| Compound | Theory | Adatom–Au bond length (shortest) at the lowest-barrier diffusion transition state [Å] | Height h at the TS of the most favorable hop, above the top atom of the clean surface [Å] | Bader charge at the saddle point of the lowest-barrier hop [e] | Absolute Hirshfeld spin moment of the adatom at the saddle point of the easiest hop [μB] |
|---|---|---|---|---|---|
| zinc adatom on gold (111) | r²SCAN+rVV10 | 2.47 | 1.81 | 0.44 | 0.00 |